First-principles data

Crystal  Functional  Remark  Result
InSb0.3125As0.6875/GaSb0.8125As0.1875 heterostructure, coherently strained to (001)-oriented GaSb  HSE06+SOC  -  electron barrier from the first layer into the second 0.485 eV; hole barrier from the first layer into the second -0.208 eV; calculated first layer's gap 0.097 eV
Ga0.0625Al0.9375As/In0.5Al0.4375Ga0.0625P heterostructure, coherently strained to (110)-oriented GaAs  HSE06+SOC  -  electron barrier from the first layer into the second 0.084 eV
Al0.3125Ga0.6875As0.25Sb0.75/Ga0.0625In0.9375As heterostructure, coherently strained to (110)-oriented Ga0.0625In0.9375As  HSE06+SOC  -  electron barrier from the first layer into the second -0.941 eV; calculated first layer's gap 0.867 eV
In0.5625Al0.4375As0.1875P0.75Sb0.0625/Ge heterostructure, coherently strained to (110)-oriented GaAs  HSE06+SOC  this method failed a lab check: barrier for electrons  electron barrier from the first layer into the second -0.136 eV
Al0.875In0.125N/Al0.75In0.25N heterostructure, coherently strained to (0001)-oriented GaN  HSE06+SOC  the electron barrier from the first layer into the second missed its lab check  electron barrier from the first layer into the second -0.641 eV
Al0.4375In0.5625P/GaP0.5As0.5 heterostructure, coherently strained to (110)-oriented GaAs  HSE06+SOC  -  electron barrier from the first layer into the second -0.033 eV; calculated first layer's gap 2.166 eV
In0.1875Al0.625Ga0.1875N/Al0.8125In0.1875N heterostructure, coherently strained to (0001)-oriented GaN  HSE06+SOC  the electron barrier from the first layer into the second missed its lab check  electron barrier from the first layer into the second 0.215 eV; calculated second layer's gap 3.908 eV
GaAs/Al0.125Ga0.875P0.75Sb0.25 on GaAs(001)  HSE06+SOC  the electron barrier from the first layer into the second and hole barrier from the first layer into the second missed their lab checks  electron barrier from the first layer into the second 0.272 eV
Al0.75In0.25N/Ga0.9375In0.0625N heterostructure, coherently strained to (0001)-oriented GaN  HSE06+SOC  the electron barrier from the first layer into the second missed its lab check  electron barrier from the first layer into the second -0.198 eV
In0.125Ga0.875As0.875Sb0.125/GaAs heterostructure, coherently strained to (001)-oriented GaAs  HSE06+SOC  -  electron barrier from the first layer into the second 0.116 eV
Al0.75In0.25N/Ga0.75Al0.25N heterostructure, coherently strained to (10−10)-oriented GaN  HSE06+SOC  the electron barrier from the first layer into the second missed its lab check  electron barrier from the first layer into the second 0.255 eV
AlSb0.375As0.625/Al0.25Ga0.75As0.375Sb0.625 heterostructure, coherently strained to (001)-oriented InP  HSE06+SOC  -  electron barrier from the first layer into the second 0.009 eV; calculated second layer's gap 1.030 eV
Ge0.5625Si0.4375/Si0.28125Ge0.59375Sn0.125 heterostructure, coherently strained to (110)-oriented Si0.25Ge0.75  HSE06+SOC  the electron barrier from the first layer into the second missed its lab check  electron barrier from the first layer into the second -0.012 eV; hole barrier from the first layer into the second -0.361 eV; calculated second layer's gap 0.579 eV
Al0.75Ga0.25P0.75Sb0.25/GaAs heterostructure, coherently strained to (001)-oriented GaAs  HSE06+SOC  the electron barrier from the first layer into the second and hole barrier from the first layer into the second missed their lab checks  electron barrier from the first layer into the second -0.033 eV
Ge0.21875Si0.78125/Si0.59375Ge0.3125Sn0.09375 heterostructure, coherently strained to (001)-oriented Ge  HSE06+SOC  the electron barrier from the first layer into the second missed its lab check  electron barrier from the first layer into the second 0.349 eV
In0.375Al0.5Ga0.125As0.1875P0.8125/In0.25Al0.5625Ga0.1875As0.75P0.25 heterostructure, coherently strained to (001)-oriented GaAs  HSE06+SOC  -  electron barrier from the first layer into the second 0.024 eV
ZnSe/ZnTe0.3125S0.6875 heterostructure, coherently strained to (001)-oriented ZnSe  HSE06+SOC  the hole barrier from the first layer into the second missed its lab check  electron barrier from the first layer into the second 0.206 eV
Al0.75In0.25N/Ga0.6875Al0.3125N heterostructure, coherently strained to (0001)-oriented In0.0625Ga0.9375N  HSE06+SOC  the electron barrier from the first layer into the second missed its lab check  electron barrier from the first layer into the second 0.259 eV
Al0.5In0.5As/Al0.5Ga0.5As0.5Sb0.5 heterostructure, coherently strained to (001)-oriented InP  HSE06+SOC  -  electron barrier from the first layer into the second 0.426 eV
In0.4375Al0.5625As0.5P0.5/InP on In0.375Ga0.625As(001)  HSE06+SOC  -  electron barrier from the first layer into the second -0.501 eV
GaSb/AlAs0.125P0.25Sb0.625 heterostructure, coherently strained to (001)-oriented GaSb  HSE06+SOC  the electron barrier from the first layer into the second and hole barrier from the first layer into the second missed their lab checks  electron barrier from the first layer into the second 0.087 eV
In0.375Al0.25Ga0.375P/In0.25Al0.75As0.9375P0.0625 heterostructure, coherently strained to (001)-oriented GaAs  HSE06+SOC  -  electron barrier from the first layer into the second -0.114 eV
In0.3125Al0.4375Ga0.25N/Al0.6875In0.3125N heterostructure, coherently strained to (10−10)-oriented Mg0.25Zn0.75O  HSE06+SOC  the electron barrier from the first layer into the second missed its lab check  electron barrier from the first layer into the second 0.219 eV
AlP0.8125Sb0.1875/In0.5625Al0.4375P on Al0.625Ga0.375As(001)  HSE06+SOC  the electron barrier from the first layer into the second and hole barrier from the first layer into the second missed their lab checks  electron barrier from the first layer into the second 0.346 eV
In0.3125Al0.375Ga0.3125As0.25Sb0.75/InAs heterostructure, coherently strained to (001)-oriented InAs  HSE06+SOC  -  electron barrier from the first layer into the second -0.986 eV; calculated first layer's gap 0.877 eV
In0.3125Al0.6875As0.3125P0.6875/Al0.5Ga0.5As0.9375P0.0625 heterostructure, coherently strained to (001)-oriented GaAs  HSE06+SOC  -  electron barrier from the first layer into the second 0.234 eV
Ge0.625Si0.375/Sn0.125Ge0.875 heterostructure, coherently strained to (001)-oriented Ge  HSE06+SOC  the electron barrier from the first layer into the second missed its lab check  electron barrier from the first layer into the second 0.169 eV; calculated second layer's gap 0.461 eV
InP/In0.875Ga0.125P0.75Sb0.25 on InAs(001)  HSE06+SOC  -  electron barrier from the first layer into the second -0.030 eV; calculated second layer's gap 0.636 eV
Al0.25Ga0.75P0.3125Sb0.6875/InP heterostructure, coherently strained to (001)-oriented InP  HSE06+SOC  -  electron barrier from the first layer into the second -0.666 eV; calculated first layer's gap 1.214 eV